First-principles data

HISS gives ScZr5N6(010) surface (space group C2/m, #12) (9.6 Å film) a density of states within about 0.2 eV of the Fermi energy of 0.298 states/eV per atom. GGA-PBEsol gives Pb4Cd2Se5Te(10-10) surface (space group P-3m1, #164) (7.4 Å film) an E_vac − E_CBM of 4.09 eV. GGA-PBEsol predicts that H replacing O (4-fold site) in Zr3GeO8 (space group Fmm2, #42) (1 in 16) has a substitution energy of 5.23 eV. GGA-PBEsol predicts that La8P4Se2S (space group C2/m, #12) has a formation energy from the elements of -1.69 eV per atom. HSE gives SrSn2Se3(010) surface (space group Pmc21, #26) (11.0 Å film) a calculated E_gap of 1.66 eV. GGA-PBEsol predicts that Bi replacing Pb in PbB2ZrO6 (space group R-3, #148) (1 in 7) has a total spin magnetic moment of the cell of 1 μB and a maximum local spin moment of 0.294 μB. SevenNet-0 (machine-learned potential) gives LuScCu2O2SeS (space group Imm2) a highest zone-center phonon frequency of the computed cell of 580.4 cm⁻¹. r²SCAN+rVV10 gives SrCrMn2F8(100) surface (space group Cmmm, #65) (7.0 Å film) (remark: not the ground state) an E_vac − E_CBM of 3.12 eV. ωB97X gives TiRuAl2 (space group F-43m) a calculated E_gap of 4.74 eV. AM05 predicts that Hf3Zr2TiAg6 (space group Cmm2, #35) has a density of states within about 0.4 eV of the Fermi energy of 0.560 states/eV per atom. r²SCAN-L predicts that Rh3Al (space group Pmmn, #59) has a density of states within about 0.4 eV of the Fermi energy of 0.975 states/eV per atom. TM gives In3Ga2P4Sb(010) surface (space group Cm, #8) (4.1 Å film) an ionization potential (IP) of 5.35 eV. GGA-PBEsol predicts that a neutral Se-on-Te antisite (site 2 of 3) in Hg6SeTe5 (space group P2) (24-atom cell, from the pure elements) has a formation energy E_f of -0.10 eV. r²SCAN predicts that a neutral Al-on-Mg antisite in MgAu2ZnAl (space group P3m1, #156) (30-atom cell, from the pure elements) has a formation energy E_f of 0.45 eV. PET-MAD-S 1.6 (machine-learned potential) gives Pd substituting for Ir in CrIr (space group P-6m2) (1 in 18) a substitution energy of 1.05 eV. GGA-PBEsol gives a neutral Co-on-Si antisite in CaCo2SiP (space group I4mm) (25-atom cell, from the pure elements) a formation energy E_f of 2.22 eV. GGA-PBEsol predicts that P replacing O (site 1 of 2) in Ni2FeTaO6 (space group R3, #146) (1 in 24) has a total spin magnetic moment of the cell of 17 μB and a maximum local spin moment of 3.671 μB. HSE gives Ga16P2GeAs11Sb2 (space group P1, #1) a calculated largest eigenvalue gap in the neighborhood of the Fermi level of 0.839 eV and a calculated gap between the highest occupied and lowest unoccupied levels of 0.000 eV. r²SCAN predicts that Ti6In2N(111) surface (space group Fm-3m, #225) (19.1 Å film) has a density of states within about 0.2 eV of the Fermi energy of 1.208 states/eV per atom. GGA-PBEsol predicts that Co2Pt2Ni3(11-20) surface (space group R-3m, #166) (3.9 Å film) has a vacuum work function of 4.95 eV. HSE gives S replacing O in Cs3MoO3F3 (space group R3, #146) (1 in 9) a calculated largest eigenvalue gap in the neighborhood of the Fermi level of 3.582 eV and a calculated gap between the highest occupied and lowest unoccupied levels of 3.582 eV. r²SCAN gives Si replacing In (site 3 of 3) in Pt3In2 (space group P63/mmc, #194) (1 in 16) a substitution energy of 0.23 eV. MN15-L predicts that Sr2MgZn (space group P4/mmm) has a density of states within about 0.4 eV of the Fermi energy of 0.877 states/eV per atom. GGA-PBEsol gives Cu replacing Mg in MgZrN2 (space group Pnma, #62) (1 in 8) a total spin magnetic moment of the cell of 1 μB and a maximum local spin moment of 0.408 μB. r²SCAN+D3(BJ) predicts that a sheet of 2H-TaS2 (space group P63/mmc) (3 layers) has an average nearest-neighbour interatomic distance of 2.467 Å, a thickness d from the bottommost to the topmost atom of 15.42 Å and an average spacing between adjacent layers of 6.155 Å. r²SCAN+D3(BJ) predicts that a neutral P vacancy defect (site 1 of 2) in Sr8AuP5 (space group I-4, #82) (28-atom cell) (remark: doubtful) has a calculated largest eigenvalue gap in the neighborhood of the Fermi level of 0.721 eV. r²SCAN predicts that S replacing Sb in Al2PSb (space group I-42d, #122) (1 in 10) has a unit-cell edge length a of 5.788 Å, a unit-cell edge length c of 11.50 Å, a ⟨d⟩ from the doped site to its 4 NNs of 2.501 Å and a relative change in volume per atom of -1.954 %. vdW-DF2 gives YNi2CuGa4(11-20) surface (space group R-3m, #166) (6.1 Å film) (remark: doubtful: it includes the strain energy of another functional's geometry) a surface formation energy of 0.61 J/m2. LDA gives a neutral P vacancy defect in CaFeIrP2 (space group I-4m2, #119) (25-atom cell) a density of states within about 0.4 eV of the Fermi energy of 0.508 states/eV per atom. PBEsol+DMFT gives Mn2FePtNi4 (space group P-1, #2) a calculated E_gap of 0.00 eV. HISS predicts that TlFeBr4(001) surface (space group Pnna, #52) (15.2 Å film) (remark: not the ground state) has an E_vac − E_CBM of 4.74 eV. N12 gives Co6Pd (space group I4/mmm, #139) (remark: doubtful: it includes the strain energy of another functional's geometry) a formation energy from the elements of 0.06 eV per atom.